First-principles data

Within PBEsol, HfTi36Si17N18 (P-6m2, #187) is found to have a magnetization M of 0.0 μB/atom. The (10-11) facet of InAlO3 (indium aluminum oxide) (R-3, #148) was studied in r²SCAN, where its E_surf equals 1.5 J m⁻². Within G0W0 from r²SCAN (with r²SCAN's spin-orbit coupling added), RbIn4As3S2 (P-4m2) is found to have a calculated G0W0+SOC direct band gap of 1.07 eV and a calculated minimum direct gap minus fundamental gap from G0W0 with spin-orbit coupling of 0.00 eV. YRhMoO6 (P-31c) was studied in HSE06, where its calculated band gap equals 2.5 eV.